Compound & Symmetry & Case & Functional & a-axis length [Å] & Lattice parameter b [Å] & Unit-cell parameter c [Å] & D_calc [g/cm3] & Average distance from each atom to its closest neighbor [Å] & Shortest Te nearest-neighbour distance [Å] \\
\hline
Cu2GeS2Te & Imm2 & -2% uniaxial strain along [010] & r2SCAN meta-GGA & 3.938 & 11.24 & 5.604 & 5.243 & 2.314 & 2.597 \\